Computed values

[rev-vdW-DF2] Al(NMe2)3 adsorbed on bare cubic TaN(100), distorted, adsorbed without dissociation, 0.65/nm² (remark: the thin slab distorts; the surface is metastable, as it has a lower form): shortest adsorbate–surface N–Ta distance = 2.31 Å